magnesium metasilicate (Imm2, orthorhombic), B substitutional on Si (BSi) (site 1 of 2), 1 in 6 by DFT (PBEsol) → total spin moment per cell 0.990 μB, maximum atom-resolved spin moment 0.141 μB
Sc2Ge2S5 (P-3m1, trigonal), Zr substitutional on Sc (ZrSc), 1 in 8 by rev-vdW-DF2 (remark: doubtful: the moment doesn't fit the electron count, so bands are partly filled on this k-mesh) → total spin moment per cell 0.781 μB, maximum atom-resolved spin moment 0.204 μB
β-silicon nitride, B substitutional on Si (BSi), 1 in 12 by DFT (PBEsol) (remark: doubtful: the moment doesn't fit the electron count, so bands are partly filled on this k-mesh) → total spin moment per cell 0.778 μB, maximum atom-resolved spin moment 0.083 μB
Mg3MnZn2O6 (P3m1, trigonal), neutral vacant Mg site (VMg) (site 1 of 3), 36-atom cell by HSE03 (remark: not the ground state) → total spin moment per cell 13 μB, maximum atom-resolved spin moment 3.652 μB
scandium tantalate (C2/c, monoclinic), neutral vacant Sc site (VSc), 24-atom cell by DFT (PBE) (remark: doubtful) → total spin moment per cell 3 μB, maximum atom-resolved spin moment 0.530 μB
ordered Ge2.5Si0.5N4 (F-43m, cubic), C substitutional on N (CN) (next to 4 Ge), 3.12% C by revPBE+D3(BJ) → total spin moment per cell 0.999 μB, maximum atom-resolved spin moment 0.210 μB
rock salt barium sulfide, P substitutional on S (PS), 1 in 16 by DFT (PBE) (remark: doubtful) → total spin moment per cell 1 μB
In2AlAs3 (I-4m2, tetragonal), neutral Al self-interstitial (Al_i), 30-atom cell by DFT (PBEsol) (remark: doubtful) → total spin moment per cell 0.400 μB, maximum atom-resolved spin moment 0.010 μB
ordered Ca0.5Sr0.5F2 (R-3m, rhombohedral), neutral F self-interstitial (F_i), 24-atom cell by DFT (PBEsol) → total spin moment per cell 1 μB, maximum atom-resolved spin moment 0.496 μB
magnesium oxide, neutral vacant Mg site (VMg), 54-atom cell by DFT (r2SCAN) → total spin moment per cell 2 μB, maximum atom-resolved spin moment 0.185 μB
SiO2 (Ima2), N substituting for O (site 3 of 3), 12.5% N by DFT (PBEsol) → total spin moment per cell 1 μB, maximum atom-resolved spin moment 0.501 μB
ordered Ge0.25Si0.75O2 (Cmmm, orthorhombic), neutral vacant Si site (VSi) (site 1 of 2), 24-atom cell by rSCAN → total spin moment per cell 3.968 μB, maximum atom-resolved spin moment 0.477 μB
LaP3O9 (C2221), N substituting for O (site 4 of 5), 1 in 18 by r²SCAN+D4 → total spin moment per cell 1 μB
silicon carbide (Cm, monoclinic), Al substitutional on Si (AlSi) (site 6 of 6), 1 in 12 by hybrid DFT (HSE06) (remark: doubtful) → total spin moment per cell 0.249 μB, maximum atom-resolved spin moment 0.039 μB
InGa3Se3S (P3m1), Pb substituting for In, 1 in 4 by PBE+D3(BJ) (remark: doubtful: the moment doesn't fit the electron count, so bands are partly filled on this k-mesh) → total spin moment per cell 0.556 μB, maximum atom-resolved spin moment 0.082 μB
ordered RbCl0.5I0.5 (P4/mmm, tetragonal), Te substitutional on Cl (TeCl), 1 in 8 by DFT (r2SCAN) → total spin moment per cell 1 μB, maximum atom-resolved spin moment 0.419 μB
MnRh2O4 (Fd-3m, cubic), neutral vacant Rh site (VRh), 28-atom cell by LDA+U (remark: doubtful) → total spin moment per cell 0.014 μB, maximum atom-resolved spin moment 4.494 μB
epsilon-indium sulfide, Pb substitutional on In (PbIn), 1 in 12 by DFT-LDA (remark: doubtful) → total spin moment per cell 0.020 μB, maximum atom-resolved spin moment 0.003 μB
Sc3AlN4 (R-3m), neutral Al vacancy, 32-atom cell by DFT (PBEsol) (remark: doubtful: the moment doesn't fit the electron count, so bands are partly filled on this k-mesh) → total spin moment per cell 0.843 μB, maximum atom-resolved spin moment 0.113 μB
TiPb2S6 (P-3m1, trigonal), Ga substitutional on Pb (GaPb), 1 in 8 by DFT-LDA (remark: doubtful) → total spin moment per cell 0.000 μB, maximum atom-resolved spin moment 0.000 μB
La3ScO6 (Amm2, orthorhombic), F substitutional on O (FO) (next to 5 La, 2 O and 1 Sc), 16.7% F by TPSS → total spin moment per cell 1 μB, maximum atom-resolved spin moment 0.099 μB
W3MoSe4Te4 (P3m1, trigonal), neutral W-on-Te antisite defect (WTe) (site 1 of 4), 36-atom cell by rev-vdW-DF2 (remark: doubtful) → total spin moment per cell 0.380 μB, maximum atom-resolved spin moment 0.105 μB
KCrP2S7 (C2, monoclinic), As substitutional on S (AsS) (site 4 of 4), 4.76% As by DFT (PBE) → total spin moment per cell 8 μB, maximum atom-resolved spin moment 2.612 μB
Ge2SiN4 (I-42d, tetragonal), neutral vacant Si site (VSi), 28-atom cell by DFT (PBE) → total spin moment per cell 4.001 μB, maximum atom-resolved spin moment 0.482 μB